Crystal; Case; Functional; Remark; Result
bare TiN(100); "N atom (in N2; bonded to N) of reacted N2O (split into N2 (on Ti) and O (on Ti)), coverage 0.86 per nm²"; PBEsol ΔSCF on r2SCAN+rVV10 geometries; "its lab check passed, but had no case like this; other products may be lower"; "core-level N 1s binding energy (from the Fermi level, calibrated to one measured line) 399.72 eV; core-level N 1s binding-energy shift (relative to the substrate's own line) 2.29 eV"
α-quartz SiO₂(0001) surface with 9.7 geminal OH groups per nm²; etch step (*O)2SiF2 + H2O(g) + H2O(g) → (*O)SiF2(OH) + *OH + H2O(g) (H2O breaking the Si-O back bond, with a second H2O as the proton's relay), 1.44 nm² supercell; RPBE//r2SCAN+rVV10; "not checked against measurements; a better way to the gas may need less"; desorption energy of the gaseous product 0.12 eV
decomposition of chemisorbed or physisorbed CH₃C to surface-bound CH₂C and H on Ni/Si-terminated NiSi(111); -; optB88-vdW//rev-vdW-DF2; the same calculation in rev-vdW-DF2 missed its lab check; activation barrier from the adsorbed reactant 0.90 eV
gas-phase reaction Al(CH3CH(CH2)CH3)I2 → AlI2 + CH3CH(CH2)CH3; -; r2SCAN-D4//PBE0-D3(BJ); not checked against measurements; reaction enthalpy at 298 K 287.8 kJ/mol